DFT results

At the HSE12 level, a chalcopyrite zinc tin nitride(110) slab (5.0 Å thick layer) shows a calculated smallest direct gap of 1.891 eV.